{"formula": "clean (110)-oriented GaAs surface", "case": "S atom (in SH; bonded to H, and to Ga of the surface) of the adsorbed product of the step H2S → SH* + H* (H2S dissociates at a bond to H), at a coverage of 0.74/nm²", "xc": "r²SCAN ΔSCF on r²SCAN+rVV10 geometries", "remark": "its lab check passed, but had no case like this; the product may have lower forms", "S 2p3/2 binding energy (referenced to the vacuum level of the adsorbate-free surface, calibrated to one measured line) [eV]": 166.32}
{"formula": "(0001) surface of ruthenium with every fcc hollow occupied by one hydrogen atom", "case": "S atom (in a molecule with no bond to the surface; bonded to H and C) of intact adsorbed PhSH, at a coverage of 0.99/nm²", "xc": "r²SCAN ΔSCF on r²SCAN+rVV10 geometries", "remark": "its lab check passed, but had no case like this; a charge-transfer final state, so the main line may lie higher", "S 2p3/2 binding energy (referenced to the Fermi level, calibrated to one measured line) [eV]": 163.33}
{"formula": "bare (110)-oriented surface of rutile-structured TiO₂", "case": "S atom (in SH; bonded to H, and to Ti of the surface; accepting an H bond from O) of the adsorbed product of the step H2S → SH* + H* (H2S dissociates at a bond to H), at a coverage of 0.87/nm²", "xc": "r²SCAN ΔSCF on r²SCAN+rVV10 geometries", "remark": "its lab check passed, but had no case like this; the product may have lower forms", "S 2p3/2 binding energy (referenced to the vacuum level of the adsorbate-free surface, calibrated to one measured line) [eV]": 167.43}
{"formula": "zinc-blende ZnS(110) with one H₂S per top-layer Zn, one third dissociated to SH + H", "case": "surface S atom (bonded to H and Zn; accepting an H bond from N, donating an H bond to S; 0.3 Å above the adsorbate-free surface's top heavy atom) beside reacted HNMe2 (turned into C2H8N (with H from the slab, with no bond to the surface)), at a coverage of 0.82/nm²", "xc": "PBEsol ΔSCF on r²SCAN+rVV10 geometries", "remark": "its lab check passed, but had no case like this; the surface is metastable, as it has a lower form; other products may be lower", "S 2p3/2 binding energy (referenced to the vacuum level of the adsorbate-free surface, calibrated to one measured line) [eV]": 166.62, "binding energy offset of the sulfur 2p3/2 photoemission peak from the substrate's own peak [eV]": 0.15}